{"formula": "tetragonal lithium strontium copper oxide LiSr2CuO4", "sg": "P4/mmm", "case": "lattice fixed to that of LiSr2AgO4", "xc": "HSE03+SOC", "minimum optical phonon frequency ω_min at the Γ point (imaginary modes negative) [cm-1]": -75.58}
{"formula": "monoclinic GeBiTe2Se", "sg": "C2", "case": "(001) in-plane biaxial strain of -1%", "xc": "rVV10", "minimum optical phonon frequency ω_min at the Γ point (imaginary modes negative) [cm-1]": 18.13}
{"formula": "tetragonal lithium potassium molybdenum oxide LiKMoO4", "sg": "I-4", "xc": "SevenNet-0 (machine-learned potential)", "minimum optical phonon frequency ω_min at the Γ point (imaginary modes negative) [cm-1]": 74.85}
{"formula": "pyrite-type GeN2", "sg": "Pa-3", "case": "at 15 GPa", "xc": "r2SCAN meta-GGA", "minimum optical phonon frequency ω_min at the Γ point (imaginary modes negative) [cm-1]": 237.3, "relative permittivity εr (electronic contribution, averaged over directions)": 6.312, "directionally averaged long-wavelength refractive index": 2.512, "birefringence (ne − no)": 0.000}
{"formula": "cubic lutetium boride LuB6", "sg": "Pm-3m", "xc": "rev-vdW-DF2", "minimum optical phonon frequency ω_min at the Γ point (imaginary modes negative) [cm-1]": 190.1}
{"formula": "orthorhombic Na2HgSiS2Se2", "sg": "Fmm2", "xc": "PET-OMAD-S (machine-learned potential)", "minimum optical phonon frequency ω_min at the Γ point (imaginary modes negative) [cm-1]": 29.64}
{"formula": "rhombohedral titanium zirconium molybdenum carbide Ti6ZrMoC4", "sg": "R3m", "xc": "SevenNet-l3i5 (machine-learned potential)", "minimum optical phonon frequency ω_min at the Γ point (imaginary modes negative) [cm-1]": 170.6}
{"formula": "Re2Se3Te", "sg": "P-6m2", "xc": "r2SCAN+rVV10", "minimum optical phonon frequency ω_min at the Γ point (imaginary modes negative) [cm-1]": 15.23}